First-principles data

Compound  Space group  System  Theory  Remark  Result
LaAuAs  P3m1  neutral C interstitial, 27-atom cell  vdW-DF-C09  -  density of states within about 0.4 eV of the Fermi level 0.452 states/eV per atom
tetragonal NaTaN2 (1 1 0) surface  I-42d  11.3-Å-thick slab  TASK  -  ionization potential 3.55 eV
hexagonal Y3NiIn2Ga3  P-62m  -  DFT-HSE06  -  density of states within about 0.2 eV of the Fermi level 0.307 states/eV per atom
rhombohedral MgYPt4Al2 (11-20) surface  R-3m  8.6-Å-thick slab  r2SCAN+D3(BJ)-ATM  doubtful: it includes the strain energy of another functional's geometry  surface energy 1.69 J/m²
tetragonal Ba3In2O4S2  I4/mmm  -  optPBE-vdW  -  mean electron mass 0.20 electron masses
orthorhombic MnAl2  Fddd  V_Mn^0, 24-site supercell, μ_Al at the Al-rich limit  PET-OMat-S (machine-learned potential)  -  defect formation energy 0.97 eV
tetragonal Fe2Pd3Au (1 1 0) surface  P4/mmm  7.7-Å-thick slab  DFT-PBEsol  doubtful  spin polarisation near the Fermi level -63.23 %
rhombohedral Hf2V3Pt  R-3m  Vac_Pt^0, 24 atoms per supercell, pure elements as reference  TM  doubtful: the cell isn't fully relaxed  defect formation energy 5.70 eV
Sc2ZrIn  -  film with its surfaces parallel to the (100) planes, approximately 13 Å in thickness, {110}-oriented in the parent tetragonal frame, erbium in place of the outermost scandium  DFT-PBEsol  -  mean distance to the nearest neighbour 3.052 Å; height between the outermost atoms 11.68 Å; distance from a replaced site to the nearest atom of the rest of the film 3.135 Å
hexagonal MoCo5  P-62m  -  DFT-r2SCAN  doubtful  lattice constant a 4.374 Å; lattice constant c 4.101 Å; density 9.547 g/cm³; mean distance to the nearest neighbour 2.486 Å; shortest distance between two atoms 2.465 Å
trigonal TaNbMo2C2  P3m1  V_Mo^0 (site 2 of 2), 24 atoms per supercell  rev-vdW-DF2  -  density of states within about 0.4 eV of the Fermi level 0.441 states/eV per atom
tetragonal Ir3Rh5 (1 1 0) surface  P4/mmm  3.8-Å-thick slab  HISS  -  density of states within about 0.2 eV of the Fermi level 0.996 states/eV per atom
trigonal NbW4Mo (11-20) surface  P3m1  4.5-Å-thick slab  PET-OMAD-S (machine-learned potential)  -  surface energy 3.09 J/m²
Pb7SnS4Se4  P2/m  neutral Se-on-S antisite (site 2 of 3), 32-atom cell, from the pure elements  PET-MAD-S 1.6 (machine-learned potential)  -  defect formation energy -0.03 eV
tetragonal Mn6CoPt  P4/mmm  Fe_Co, 1 out of 4  DFT-PBEsol  doubtful  lattice constant a 3.579 Å; lattice constant c 7.082 Å; mean distance from the doped site to its 12 nearest neighbours 2.475 Å; change in volume per atom -0.065 %
tetragonal MgAu6  P4/mmm  Li_Au (8-fold site), 1 out of 24  DFT-HSE06  -  density of states within about 0.4 eV of the Fermi level 0.239 states/eV per atom